DFT results

Formula, Theory, Remark, Energy at the step's foot relative to the terrace [eV]
"single Cu adatom at a close-packed step on Cu(100) with 50% Mg in the edge row, at every other site", PBEsol, "the adatom is metastable, as it's lower once it enters or rearranges the surface; the added element's arrangement is assumed", -0.542
"single Rh adatom at an A-type step on Rh(111) with 50% Bi in the edge row, at every other site", r2SCAN+rVV10, "the adatom is metastable, as it's lower once it enters or rearranges the surface; the slab's magnetism may be an artefact; the added element's arrangement is assumed", -0.964
isolated Cu(ads) at step B (triangular microfacet) of Al(111), r2SCAN+rVV10, -, -0.965
"single Mo adatom at a close-packed step on Mo(110) with 50% Bi in the edge row, at every other site", RPBE, "the adatom is metastable, as it's lower once it enters or rearranges the surface; the added element's arrangement is assumed", -0.235
a single Ir adatom at an A step (with a square microfacet) of Ir(111), PBEsol, -, -1.745